With r2SCAN + harmonic transition-state theory, we obtain for an unsaturated bond on a Si atom bonded to three O atoms, close to the interface of SiO2 on Si0.75Ge0.25(110) strained to match Si (4.3 Å into the amorphous SiO2 from interface 2, total charge 0, reaction: Si-H → bare Si + H on a nearby anion) (remark: one path at one site in one model; the products have a lower arrangement; only H's modes are counted; no tunnelling; the same calculation in HSE06 missed its lab check) a hydrogen-to-deuterium isotope effect on the backward reaction rate at 125 °C of 4.2 and a hydrogen-to-deuterium isotope effect on the backward reaction rate at 400 °C of 2.5.

With r²SCAN, we obtain for an O atom (bonded to 1 Ga and 2 Zn; 3.04 Å from the defect) at an O vacancy with one H 3.8 Å away (charge -1; as H on metal; the missing O was bonded to 3 Ga; the metals nearest to the vacant site are Ga at 1.4 Å, In at 2.1 Å, Zn at 2.4 Å, Ga at 3.3 Å and Ga at 3.4 Å) in amorphous In-Ga-Zn oxide (In:Ga:Zn = 1:3:2) (remark: such values missed their lab check; a learned potential made the glass; metals trap two of the electrons, and in HSE06 such forms are almost never as stable as charge +1) a ¹⁷O quadrupole coupling C_Q (eQV_zz/h) of 5.26 MHz and an EFG asymmetry parameter η of 0.77.

Calculations on Co migration by the interstitial mechanism in HfO2 in Pca21 (path: the lowest for long-range travel along one line, charge 0) with r²SCAN (remark: the supercell may bias an open shell's anisotropy; not checked against measurements) yield a ∂E_m/∂ε_biax in the (001) plane, tensile strain positive of -116 meV/% and a dE_m/dε (uniaxial stress ∥ [100], tensile ε > 0) of -58 meV/%.

With HSE06 on r2SCAN geometries, we obtain for an O atom (bonded to 3 Ga; 3.51 Å from the defect) at an O vacancy (charge 0; the missing O was bonded to 3 Ga; nearest metals Ga at 1.4 Å, Ga at 1.9 Å, Ga at 2.7 Å, Zn at 3.2 Å and Ga at 3.5 Å) in amorphous Ga-Zn-O with Ga:Zn = 2:1 (remark: such values missed their lab check; a learned potential made the glass) a ¹⁷O quadrupole coupling C_Q (eQV_zz/h) of 4.30 MHz.

Calculations on an O atom (bonded to 1 In and 3 Zn; 3.10 Å from the defect) at interstitial H (charge +1; as a hydroxyl; nearest metals Zn at 2.4 Å, Zn at 2.4 Å, Zn at 2.5 Å, Zn at 2.8 Å and Zn at 2.8 Å) in amorphous In-Zn-O with In:Zn = 1:5 with r²SCAN (remark: not checked against measurements; a learned potential made the glass; without the cell's charged background, about 0.2 eV higher per unit of positive charge; with the core hole its sign may differ) yield an initial-state oxygen 1s core-electron binding energy minus its mean value in the film without defects of -0.14 eV and an initial-state contribution to the O 1s binding energy shift, referenced to the same atom with no defect present of -0.03 eV.

With r²SCAN, we obtain for missing O atom near the interface of amorphous La2O3 with amorphous HfO2 (within a-HfO2, 3.2 Å beyond interface 2, first shell of 3 Hf) (remark: one site in one model; shallow levels aren't counted; a lower structure may be missing) a q(E_F = E_VBM), a-La2O3 of 2 e and a most stable charge state when E_F lies at the CBM of a-La2O3 of -2 e.

Calculations on the band of the O-H stretch of hydrogen-bonded OH bonded to Hf and Si (one mode per cell) at the reacting site before the step O-HfBr3* + NH3 → O-HfBr2(NH2)* + HBr (earlier: HfBr4 binds at O-H and loses Br as HBr) on α-cristobalite SiO2(101) surface with 4.9 single silanol groups per nm² (computational cell 1.6 nm² in area) with rev-vdW-DF2 (remark: not checked against measurements) yield an IR intensity per cell with the field normal to the surface of 1.8 km/mol.

With LAK on r2SCAN geometries, we obtain for a Ga atom (bonded to 4 O at 1.82 to 1.86 Å) in amorphous indium gallium zinc oxide with an atomic ratio of In:Ga:Zn = 3:2:1 (non-defective cell, melt-quench realization 7) (remark: such values missed their lab check; a learned potential made the glass; the sign means little, as η is near 1) a nuclear quadrupole coupling constant C_Q of ⁷¹Ga of 7.9 MHz.